Q: What does r²SCAN give for the point defect Br_i in CoMn3Si4 (#146) (remark: with one Si atom pushed out of its site)?
A: The relaxation volume Ω_rel of an interstitial bromine atom is 26.1 Å^3.

Q: What does r²SCAN give for interstitial Br in Hf3MoC4 (R-3m) (remark: with one C atom pushed out of its site)?
A: The relaxation volume Ω_rel of an interstitial bromine atom is 30.9 Å^3.

Task: estimate the r2SCAN+rVV10 result for interstitial Br in Sn5Te7 (C2/m).
Answer: relaxation volume Ω_rel of an interstitial bromine atom 92.5 Å^3 and change in total magnetic moment of the cell on adding one Br atom 0.00 μB

Task: estimate the r²SCAN result for the point defect Br_i in HfN5Y4 (#87) (remark: with one N atom pushed out of its site).
Answer: relaxation volume Ω_rel of an interstitial bromine atom 25.8 Å^3